Compound	Symmetry	Functional	Remark	Result
ThCr2Si2-type LaCo2Si2(001) slab	-	r2SCAN meta-GGA	-	r2SCAN-calculated oxygen adsorption energy ΔE_O -2.164 eV
Ba3HfTa4O15(010) slab	Pc	r2SCAN+rVV10	a learned potential puts a cut that couldn't be used 0.12 J/m² lower	electron affinity (semilocal DFT) 3.20 eV; semilocal ionization energy 6.07 eV